DFT results

At the SOGGA level, CuAgSi4P6 (Cm) shows a bulk elastic modulus of 103 GPa.
According to PBEsol, Hf2Ti4In3 (C2/m, No. 12) has a bulk elastic modulus of 112 GPa.
According to PBEsol, BaPdSbO6 (P312, No. 149) has a bulk elastic modulus of 93 GPa.
According to MACE-MPA-0 (machine-learned potential), CrMoPt2Pd2 (Pmm2, No. 25) has a bulk elastic modulus of 201 GPa.
According to PET-OMAD-S (machine-learned potential), Au3ZnSn3 (R-3, No. 148) has a bulk elastic modulus of 56 GPa.
At the MACE-MPA-0 (machine-learned potential) level, Hf2Ti2Cr3N7 (R3m, No. 160) shows a bulk elastic modulus of 233 GPa.
At the PET-OMat-S (machine-learned potential) level, ZrNbFe2AsP (Pmn2_1, No. 31) shows a bulk elastic modulus of 201 GPa.
At the PET-OMat-S (machine-learned potential) level, La3Ga6Si5Ge (R3, No. 146) shows a bulk elastic modulus of 61 GPa.